First-principles data

According to LAK on r2SCAN geometries, a Zn atom (bonded to 4 O; 2.36 Å from the defect) at interstitial H (charge +1; as a hydroxyl; nearest metals Zn at 2.4 Å, Zn at 2.5 Å, In at 2.6 Å, Ga at 2.9 Å and In at 3.0 Å) in a-InGaZnO$_4$ obtained at a quenching rate of 3 K ps⁻¹ (remark: such values missed their lab check; a learned potential made the glass; includes a lasting rearrangement of the glass) has a nuclear quadrupole coupling constant C_Q of ⁶⁷Zn of 25.2 MHz.

At the LAK on r2SCAN geometries level, a Zn atom (bonded to 4 O; 3.30 Å from the defect) at an O vacancy (charge +2; the missing O was bonded to 2 In, 1 Ga and 1 Zn; nearest metals Zn at 2.1 Å, In at 2.4 Å, Ga at 2.5 Å, In at 2.7 Å and Zn at 3.3 Å) in amorphous In-Ga-Zn-O (In:Ga:Zn = 3:1:1) (remark: such values missed their lab check; a learned potential made the glass; includes a lasting rearrangement of the glass) shows a nuclear quadrupole coupling constant C_Q of ⁶⁷Zn of 20.1 MHz.

At the LAK on r2SCAN geometries level, a Zn atom (bonded to 5 O at 1.94 to 2.23 Å) in amorphous In-Ga-Zn-O (In:Ga:Zn = 1:1:4) (undefected host, quenched structure no. 3) (remark: such values missed their lab check; a learned potential made the glass) shows a nuclear quadrupole coupling constant C_Q of ⁶⁷Zn of 14.9 MHz.

According to r²SCAN, a Zn atom (neighbours O at 1.93, 1.96, 2.16 and 2.30 Å; H at 1.65 Å; nearest metal Zn at 2.95 Å; 1.65 Å from the defect) at an O vacancy holding two H (charge +2; as one H on metal and a hydroxyl; the missing O was bonded to 1 In and 3 Zn; nearest metals Zn at 1.8 Å, In at 2.0 Å, Zn at 2.4 Å, Zn at 2.4 Å and In at 3.6 Å) in amorphous In-Ga-Zn oxide (In:Ga:Zn = 5:1:6) (remark: such values missed their lab check; a learned potential made the glass; includes a lasting rearrangement of the glass) has a nuclear quadrupole coupling constant C_Q of ⁶⁷Zn of -21.2 MHz and an asymmetry parameter η of the electric field gradient tensor of 0.29.

At the r²SCAN level, a Zn atom (bonded to 4 O; to 3 O without the defect; 3.18 Å from the defect) at an O vacancy (charge 0; the missing O was bonded to 2 Ga and 1 Zn; nearest metals Ga at 1.4 Å, Ga at 1.4 Å, Zn at 2.1 Å, In at 3.1 Å and Zn at 3.2 Å) in amorphous In-Ga-Zn-O (In:Ga:Zn = 1:1:2) (remark: such values missed their lab check; a learned potential made the glass) shows a nuclear quadrupole coupling constant C_Q of ⁶⁷Zn of -30.7 MHz and an asymmetry parameter η of the electric field gradient tensor of 0.53.

According to HSE06 on r2SCAN geometries, a Zn atom (bonded to 4 O; 3.76 Å from the defect) at an O vacancy (charge 0; the missing O was bonded to 2 Ga and 1 Zn; nearest metals Ga at 1.4 Å, Ga at 1.7 Å, Zn at 2.0 Å, Zn at 3.0 Å and In at 3.2 Å) in amorphous In-Ga-Zn-O (In:Ga:Zn = 2:1:2) (remark: such values missed their lab check; a learned potential made the glass) has a nuclear quadrupole coupling constant C_Q of ⁶⁷Zn of -22.8 MHz.

At the HSE06 on r2SCAN geometries level, a Zn atom (bonded to 5 O; 3.85 Å from the defect) at an O vacancy holding one H (charge +1; as H on metal; the missing O was bonded to 1 In and 3 Zn; nearest metals Zn at 1.9 Å, In at 1.9 Å, Zn at 2.1 Å, Zn at 2.6 Å and Zn at 3.3 Å) in amorphous In-Zn-O with In:Zn = 1:1 (remark: such values missed their lab check; a learned potential made the glass) shows a nuclear quadrupole coupling constant C_Q of ⁶⁷Zn of -18.6 MHz.

At the HSE06 on r2SCAN geometries level, a Zn atom (bonded to 4 O; 3.96 Å from the defect) at interstitial H (charge -1; as a hydroxyl; nearest metals In at 2.4 Å, Zn at 2.5 Å, Zn at 2.6 Å, Zn at 2.8 Å and Zn at 2.9 Å) in amorphous In-Zn-O with In:Zn = 1:3 (remark: such values missed their lab check; a learned potential made the glass; it may ionize in a larger cell; metals trap two of the electrons, and in HSE06 such forms are almost never as stable as charge +1; includes a lasting rearrangement of the glass) shows a nuclear quadrupole coupling constant C_Q of ⁶⁷Zn of -29.1 MHz.

According to HSE06 on r2SCAN geometries, a Zn atom (bonded to 4 O; 3.79 Å from the defect) at an O vacancy (charge 0; the missing O was bonded to 1 In and 2 Ga; nearest metals In at 1.4 Å, Ga at 2.0 Å, Ga at 2.5 Å, Zn at 3.5 Å and Ga at 3.5 Å) in amorphous In-Ga-Zn-O (In:Ga:Zn = 2:3:1) (remark: such values missed their lab check; a learned potential made the glass) has a nuclear quadrupole coupling constant C_Q of ⁶⁷Zn of 17.7 MHz.

At the HSE06 on r2SCAN geometries level, a Zn atom (bonded to 5 O at 2.00 to 2.18 Å) in amorphous In-Zn oxide (In:Zn = 1:5) (defect-free, quenched sample 2) (remark: such values missed their lab check; a learned potential made the glass) shows a nuclear quadrupole coupling constant C_Q of ⁶⁷Zn of 17.3 MHz.

At the r²SCAN level, a Zn atom (bonded to 4 O at 1.91 to 2.07 Å) in amorphous In-Ga-Zn oxide (In:Ga:Zn = 1:3:2) (defect-free, quenched sample 7) (remark: such values missed their lab check; a learned potential made the glass) shows a nuclear quadrupole coupling constant C_Q of ⁶⁷Zn of 24.3 MHz and an asymmetry parameter η of the electric field gradient tensor of 0.20.

According to r²SCAN, a Zn atom (neighbours O at 1.93, 1.94 and 2.02 Å; H at 1.65 Å; nearest metal Zn at 2.99 Å; 1.65 Å from the defect) at an O vacancy holding one H (charge -1; as H on metal; the missing O was bonded to 1 Ga and 2 Zn; nearest metals Zn at 2.0 Å, Zn at 2.0 Å, Ga at 2.1 Å, In at 2.6 Å and Ga at 3.3 Å) in amorphous In-Ga-Zn-O (In:Ga:Zn = 5:1:3) (remark: such values missed their lab check; a learned potential made the glass; metals trap two of the electrons, and in HSE06 such forms are almost never as stable as charge +1) has a nuclear quadrupole coupling constant C_Q of ⁶⁷Zn of -18.5 MHz and an asymmetry parameter η of the electric field gradient tensor of 0.53.

According to LAK on r2SCAN geometries, a Zn atom (bonded to 5 O; 3.89 Å from the defect) at interstitial H (charge -1; as H on metal; nearest metals Zn at 1.7 Å, Zn at 1.7 Å, Zn at 2.9 Å, Ga at 3.0 Å and Zn at 3.3 Å) in amorphous In-Ga-Zn oxide (In:Ga:Zn = 1:3:6) (remark: such values missed their lab check; a learned potential made the glass; usually not the lowest form at this charge; includes a lasting rearrangement of the glass) has a nuclear quadrupole coupling constant C_Q of ⁶⁷Zn of 8.2 MHz.

At the r²SCAN level, a Zn atom (bonded to 4 O; 2.54 Å from the defect) at interstitial H (charge +1; as a hydroxyl; nearest metals Zn at 2.2 Å, Zn at 2.4 Å, Zn at 2.5 Å, Ga at 2.7 Å and Zn at 2.9 Å) in amorphous Ga-Zn-O with Ga:Zn = 2:1 (remark: such values missed their lab check; a learned potential made the glass) shows a nuclear quadrupole coupling constant C_Q of ⁶⁷Zn of 23.1 MHz and an asymmetry parameter η of the electric field gradient tensor of 0.87.